Simulation summary

compound; space group; theory; remark; ΔHf [eV/atom]
trigonal HgCd2S2Te; P3m1; HSE06; -; -0.52
tetragonal Pt2Ta2Sr; I4/mmm; LDA; -; -0.32
monoclinic ordered Cd0.75Zn0.25Se0.75Te0.25; Pm; HSE06; -; -0.73
monoclinic La6Sb2BiAs3; C2; PBEsol; -; -1.34
monoclinic Sn2AgAs3; Cc; r2SCAN; doubtful: it includes the strain energy of another functional's geometry; -0.05
tetragonal NaCsS; P4/nmm; PET-OMAD-S (machine-learned potential); -; -1.11
Mg2AsPSe6; R3; rVV10; -; -0.52
hexagonal Lu4C2SbAs; P-6m2; MS-PBEl; -; -0.77
YSc2GaN4; Cmmm; rSCAN; doubtful: it includes the strain energy of another functional's geometry; -1.58
TiNbZn2; P4/mmm; PET-OMAD-S (machine-learned potential); -; -0.16
tetragonal ordered Ga0.6Al0.4N; I-4m2; HSE06; -; -0.92
tetragonal Co3Ni2Ag; P4/mmm; OFR2; doubtful: it includes the strain energy of another functional's geometry; 0.19
rhombohedral SnCd4SSe4; R3m; rVV10; doubtful: it includes the strain energy of another functional's geometry; -0.47
orthorhombic KPS3; Immm; LDA; -; -0.76
tetragonal SnPd2Ag2Sb; P4mm; MACE-MPA-0 (machine-learned potential); -; -0.24
trigonal Sr2PI; P-3m1; PET-OMat-S (machine-learned potential); -; -1.43